HCl in Cmc21
functional: r²SCAN+D4
Vzz(Cl): 28.24 10²¹ V/m²
ηQ(Cl): 0.18
chlorine-35 nuclear quadrupole resonance (NQR) frequency: 28.04 MHz
CQ(³⁵Cl): 55.78 MHz